{"compound": "Pt2ZrTeSe5", "space_group": "Cm", "method": "DFT-r2SCAN", "remark": "without LO-TO splitting", "highest optical phonon frequency at Γ [cm^-1]": 261}
{"compound": "B2 IrAl", "space_group": "Pm-3m", "system": "at 16 GPa", "method": "AM05+SOC", "remark": "without LO-TO splitting", "highest optical phonon frequency at Γ [cm^-1]": 339}
{"compound": "KMg2BO3F2", "space_group": "R32", "method": "DFT-PBEsol", "remark": "without LO-TO splitting", "highest optical phonon frequency at Γ [cm^-1]": 1273}
{"compound": "Mg3Cd3S4Se2", "space_group": "P3m1", "method": "DFT-PBEsol", "remark": "without LO-TO splitting", "highest optical phonon frequency at Γ [cm^-1]": 365}
{"compound": "ScTa2Al4", "space_group": "I4/mmm", "method": "PET-MAD-S 1.6 (machine-learned potential)", "remark": "without LO-TO splitting", "highest optical phonon frequency at Γ [cm^-1]": 409}
{"compound": "RuIr8", "space_group": "I4/mmm", "method": "MACE-MPA-0 (machine-learned potential)", "remark": "without LO-TO splitting", "highest optical phonon frequency at Γ [cm^-1]": 189}
{"compound": "V2WGe2", "space_group": "P4/mbm", "method": "PET-OMat-S (machine-learned potential)", "remark": "without LO-TO splitting", "highest optical phonon frequency at Γ [cm^-1]": 311}
{"compound": "AgAuSrO2", "space_group": "C2/c", "method": "DFT (LDA)", "remark": "without LO-TO splitting", "highest optical phonon frequency at Γ [cm^-1]": 577}
{"compound": "Zr2W3Cr", "space_group": "R-3m", "method": "PET-OMat-S (machine-learned potential)", "remark": "without LO-TO splitting", "highest optical phonon frequency at Γ [cm^-1]": 300}
{"compound": "CaPbTe2", "space_group": "P4/mmm", "method": "PET-MAD-S 1.6 (machine-learned potential)", "remark": "without LO-TO splitting", "highest optical phonon frequency at Γ [cm^-1]": 146}
{"compound": "CsIO3", "space_group": "R3m", "method": "BLYP", "remark": "without LO-TO splitting", "highest optical phonon frequency at Γ [cm^-1]": 641}
{"compound": "La6O6SeS2", "space_group": "P-31m", "method": "MACE-MPA-0 (machine-learned potential)", "remark": "without LO-TO splitting", "highest optical phonon frequency at Γ [cm^-1]": 411}